DFT results

formula, space group, theory, net moment [μB per atom]
MnMoO(PO4), C2/c, r2SCAN, 0.2
LaHfAsO6, P312, r²SCAN+rVV10, 0.0